Computed values

- calcium hexafluorozirconate (#31): r2SCAN+rVV10 formation energy -4.20 eV per atom
- NaCuMg3Se4 (Pmm2): r²SCAN density 3.43 g/cm³, energy above competing phases 72 meV/atom, cohesive energy 3.41 eV/atom
- defect chalcopyrite zinc gallium selenide: r2SCAN+D3 density 5.21 g/cm³, energy above competing phases -28 meV/atom; vs measured: density 5.21 g/cm³ (defect chalcopyrite, structure uncertain)
- LiSbS2 (C2/m), no spin: r²SCAN formation energy -0.78 eV per atom